crystal, symmetry, functional, result
ordered Mg0.25Hg0.75S, #215, LDA, computed energy gap 0.28 eV
Mg2SiGeP4, #82, GGA-PBEsol, ΘD (elastic) 409.8 K